Simulation summary

LaYO2Te (I4mm, no. 107), Sb_Te center, 1 out of 5 by PBEsol (remark: doubtful) => net spin magnetisation per cell 0.284 Bohr magnetons, largest single-site spin moment (m_max) 0.097 Bohr magnetons
GaAlNP (Pmc21, no. 26), S_N center, 1 out of 8 by MACE-MPA-0 (machine-learned potential) => ΔE_sub -0.12 eV
InCu3O2 (Ibam, no. 72), neutral Cu_In center, 36-site supercell, all Δμ = 0 relative to the elemental phases by HSE06 (remark: doubtful: it includes the strain energy of another functional's geometry) => defect formation energy 0.35 eV
Ca3ZnCd3 (Imm2, no. 44) by r2SCAN => compression modulus 35 GPa
PbZnSe2 (P63mc) by HSE06 => calculated largest gap near EF 1.195 eV, calculated E_gap (HOMO-LUMO) 1.195 eV
InPO4 (I41/amd), Sn substituting for In, 1 in 6 by HSE06 (remark: doubtful) => net spin magnetisation per cell 0.500 Bohr magnetons, largest single-site spin moment (m_max) 0.180 Bohr magnetons
Cu4MnSe4 (I-42m, no. 121) by PET-OMat-S (machine-learned potential) => V/N 19.8 Å^3/atom
WFeIr6 (P4/mmm, no. 123), Ag_Ir center (site 2 of 2), 1 out of 24 by PBEsol => ΔE_sub 1.65 eV
SrMgAg2Ga2 (P-3m1) by PBEsol (remark: without LO-TO splitting) => ω_max(Γ) 225 cm^-1
Ag6SiSO8 (I41/amd, no. 141), Zr_Ag center (5-fold site), 1 out of 12 by r²SCAN+D3(BJ) => ΔE_sub -4.36 eV
Nb3WVC5 (R3m), neutral Nb vacancy (site 2 of 3), 40-atom cell by r²SCAN+SOC => mean density of states in a window of roughly ±0.4 eV centred on EF 0.389 states/eV per atom
(110)-oriented WMo2Cr surface (P4/mmm, no. 123), 6.5 Å slab by r2SCAN => calculated band-gap energy 0.00 eV